When Fe2CoAl(110) surface [P4/mmm] (3.9-Å-thick slab) is calculated with GGA-PBEsol, the mean distance to the nearest neighbour is 2.358 Å, the distance between the film's outermost nuclei is 2.390 Å and the shortest distance between two atoms is 2.298 Å.
We ran SevenNet-l3i5 (machine-learned potential) on VTaO4(100) surface [Cmmm] (13.2-Å-thick slab) and found that its surface energy is 1.2 J/m2.
When Cs2PdPt2Se4 [Fmmm] is calculated with r²SCAN, the energy of formation is -0.9 eV/atom.
We ran GGA-PBE on substitutional Ni (NiRu) in ruthenium [Fm-3m] (sublattice concentration 1/27) and found that its density of states within about 0.4 eV of the Fermi level is 1.018 states/eV per atom.
When a (001)-oriented slab of mercury (ca. 8 Å thick, outermost mercury exchanged for zinc) is calculated with GGA-PBE (remark: doubtful), the density of states within about 0.2 eV of the Fermi level is 0.281 states/eV per atom.
When a substitutional Ti impurity at the Ta site (Ti_{Ta}) in VTaC2 [P4/mmm] (sublattice concentration 1/8) is calculated with r²SCAN, the density of states within about 0.4 eV of the Fermi level is 0.457 states/eV per atom.
We ran r²SCAN on LuAuSn(110) surface [F-43m] (9.4-Å-thick slab) and found that its density of states within about 0.2 eV of the Fermi level is 0.377 states/eV per atom.
We ran DFT-LDA on a (10-10) film of Ta2NbN3 (about 9 Å thick (on the ordered crystal's own axes), with P for the outermost N) and found that its density of states within about 0.2 eV of the Fermi level is 0.454 states/eV per atom.
When ScInN2 [P4/mmm] is calculated with r²SCAN, the lattice constant a is 3.238 Å, the lattice constant c is 4.623 Å, the density is 6.432 g/cm³, the mean distance to the nearest neighbour is 2.290 Å and the shortest distance between two atoms is 2.290 Å.
When PtPb4(001) surface [Ccce] (6.7-Å-thick slab) is calculated with optB88-vdW, the surface energy is 0.5 J/m2.
When the (10-10) surface of Re3Co [P63/mmc] (4.6 Å film) is calculated with r²SCAN+rVV10, the density of states within about 0.2 eV of the Fermi level is 0.974 states/eV per atom.
We ran DFT-LDA on MgCdZn2O4 [Pm] and found that its energy of formation is -1.8 eV/atom.